* SrAl2TeSe3 (Aem2): HSE06 calculated energy band gap 3.1 eV
* NbW2Mo5 (I4/mmm): PBEsol+DMFT calculated energy band gap 0.0 eV